Simulation summary

Ca3UN4 in I4/mmm
functional: Meep, on r2SCAN with the gap of HSE06
efficiency of a flat lens's zone at 532 nm: 70.4 %